Computed values

We ran SevenNet-0 (machine-learned potential) on Ca$_{2}$O$_{5}$I in C2, #5 and found that its average volume per atom is 16.5 Å³ per atom.
When Li$_{4}$PdY in F-43m, #216 is calculated with r²SCAN, the ΔH$_{f}$ is -0.07 eV atom⁻¹.
When CdCaSe$_{2}$ in R-3m, #166 is calculated with PBEsol, the ΔH$_{f}$ is -1.23 eV atom⁻¹.
We ran LDA (VWN) on ZnNi$_{4}$La in Cmmm, #65 and found that its theoretical band-gap energy is 0.00 eV.
When TiHfSe$_{2}$Te$_{2}$ in P3m1, #156 is calculated with rVV10, the bulk modulus B is 32 GPa.
When Zn$_{2}$AgCa in R3m, #160 is calculated with WC, the density of states within about 0.2 eV of the Fermi energy is 0.464 states/eV per atom and the mean Fermi velocity ⟨v$_{F}$⟩ is 7.428 10⁵ m/s.
We ran HSE06 on half-Heusler PtScSb (-1% biaxial strain in the (110) plane) and found that its theoretical band-gap energy is 0.89 eV.
We ran HSE06 on NiCuGe$_{3}$O$_{8}$ in Cm, #8 (-2.25% biaxial strain in the (100) plane, other dimensions held) and found that its mean NN distance is 1.862 angstrom, its minimum first-shell distance around O is 1.803 angstrom and its distance from O to its farthest first-shell neighbor is 2.081 angstrom.